Calculations on an R-type BN bilayer whose stacking order changes from Ab Bc to Ab Ca as one layer slides over the other (in-plane lattice strained +2% along both axes, site letters run upward, cations lowercase and anions uppercase) with r2SCAN+rVV10 (remark: this method missed its lab check) yield a domain wall (DW) width (shear type, Frenkel-Kontorova estimate) of 6.58 nm.

Calculations on bilayer α-In2Se3 (tetrahedral sides facing each other) sliding from AcBbA BcCaB to AcBbA CaAbC stacking (in-plane lattice strained -2% along both axes, site letters run upward, cations lowercase and anions uppercase) with optB86b-vdW (remark: the same calculation in r2SCAN+rVV10 missed its lab check; a layer's own planes slip at some shifts, so it may keep its form only by symmetry; sensitive to the choice of valence shells) yield a domain wall (DW) width (shear type, Frenkel-Kontorova estimate) of 3.56 nm.

With r2SCAN+rVV10, we obtain for R-type (parallel) bilayer InSe sliding from the AbbA BccB state to the AbbA CaaC state (stacking sequence read from the bottom up, capital letters denote anions) (remark: this method missed its lab check) a domain wall (DW) width (shear type, Frenkel-Kontorova estimate) of 3.61 nm.

With DFT-LDA, we obtain for a bilayer of α-In2Se3-type Ga2Se3 (fourfold side up) on α-In2Se3-type Ga2Se3 (fourfold side down) sliding from AbBcA BaCcB to AbBcA CbAaC stacking (stacking sequence read from the bottom up, capital letters denote anions) (remark: the same calculation in r2SCAN+rVV10 missed its lab check) a domain wall (DW) width (shear type, Frenkel-Kontorova estimate) of 3.68 nm.

With rev-vdW-DF2, we obtain for a parallel-aligned MoS2 bilayer undergoing in-plane interlayer translation from AbA BcB to AbA CaC registry (in-plane lattice strained +2% along both axes, site letters run upward, cations lowercase and anions uppercase) (remark: the same calculation in r2SCAN+rVV10 missed its lab check; sensitive to the choice of valence shells) a domain wall (DW) width (shear type, Frenkel-Kontorova estimate) of 3.55 nm.

Calculations on a parallel-aligned WS2 bilayer undergoing in-plane interlayer translation from AbA BcB to AbA CaC registry (compressive normal stress of 0.5 GPa across the layers, letters run bottom to top, capital letters denote anions) with r2SCAN+rVV10 (remark: this method missed its lab check) yield a domain wall (DW) width (shear type, Frenkel-Kontorova estimate) of 4.13 nm.

With r2SCAN+rVV10, we obtain for an antiparallel HfS2 bilayer undergoing an interlayer translation from the AbC AcB to the AbC BaC registry (in-plane lattice strained +2% along both axes, site letters run upward, cations lowercase and anions uppercase) (remark: this method missed its lab check) a domain wall (DW) width (shear type, Frenkel-Kontorova estimate) of 4.84 nm.

Calculations on an antiparallel ZrSe2 bilayer undergoing an interlayer translation from the AbC AcB to the AbC BaC registry (compressive normal stress of 1 GPa across the layers, letters run bottom to top, capital letters denote anions) with optB86b-vdW (remark: the same calculation in r2SCAN+rVV10 missed its lab check; sensitive to the choice of valence shells) yield a domain wall (DW) width (shear type, Frenkel-Kontorova estimate) of 3.61 nm.

With optB86b-vdW, we obtain for an antiparallel HfSe2 bilayer undergoing an interlayer translation from the AbC AcB to the AbC BaC registry (compressive normal stress of 2 GPa across the layers, letters run bottom to top, capital letters denote anions) (remark: the same calculation in r2SCAN+rVV10 missed its lab check; sensitive to the choice of valence shells) a domain wall (DW) width (shear type, Frenkel-Kontorova estimate) of 3.21 nm.

Calculations on a bilayer of WSSe (S-W-Se from the bottom) on WSSe (Se-W-S from the bottom) sliding from AbA BcB to AbA CaC stacking (stacking sequence read from the bottom up, capital letters denote anions) with optB86b-vdW (remark: the same calculation in r2SCAN+rVV10 missed its lab check; sensitive to the choice of valence shells) yield a domain wall (DW) width (shear type, Frenkel-Kontorova estimate) of 4.14 nm.

Calculations on a bilayer of MoSSe (S-Mo-Se from the bottom) on MoSSe (Se-Mo-S from the bottom) sliding from AbA BcB to AbA CaC stacking (stacking sequence read from the bottom up, capital letters denote anions) with rev-vdW-DF2 (remark: the same calculation in r2SCAN+rVV10 missed its lab check; sensitive to the choice of valence shells) yield a domain wall (DW) width (shear type, Frenkel-Kontorova estimate) of 3.68 nm.

Calculations on a parallel-aligned MoSe2 bilayer undergoing in-plane interlayer translation from AbA BcB to AbA CaC registry (in-plane lattice strained -4% along both axes, site letters run upward, cations lowercase and anions uppercase) with rev-vdW-DF2 (remark: the same calculation in r2SCAN+rVV10 missed its lab check; sensitive to the choice of valence shells) yield a domain wall (DW) width (shear type, Frenkel-Kontorova estimate) of 4.48 nm.

Calculations on an antiparallel SnS2 bilayer undergoing an interlayer translation from the AbC AcB to the AbC BaC registry (in-plane lattice strained +4% along both axes, site letters run upward, cations lowercase and anions uppercase) with optB86b-vdW (remark: the same calculation in r2SCAN+rVV10 missed its lab check; sensitive to the choice of valence shells) yield a domain wall (DW) width (shear type, Frenkel-Kontorova estimate) of 2.77 nm.

With DFT-LDA, we obtain for an antiparallel SnSe2 bilayer undergoing an interlayer translation from the AbC AcB to the AbC BaC registry (in-plane lattice strained +2% along both axes, site letters run upward, cations lowercase and anions uppercase) (remark: the same calculation in r2SCAN+rVV10 missed its lab check) a domain wall (DW) width (shear type, Frenkel-Kontorova estimate) of 2.37 nm.

Calculations on an antiparallel PtS2 bilayer undergoing an interlayer translation from the AbC AcB to the AbC BaC registry (compressive normal stress of 8 GPa across the layers, letters run bottom to top, capital letters denote anions) with r2SCAN+rVV10 (remark: this method missed its lab check) yield a domain wall (DW) width (shear type, Frenkel-Kontorova estimate) of 1.76 nm.

With optB86b-vdW, we obtain for parallel-stacked bilayer H-MoTe2 sliding from AbA BcB to AbA CaC (compressive normal stress of 8 GPa across the layers, letters run bottom to top, capital letters denote anions) (remark: the same calculation in r2SCAN+rVV10 missed its lab check; sensitive to the choice of valence shells) a domain wall (DW) width (shear type, Frenkel-Kontorova estimate) of 1.60 nm.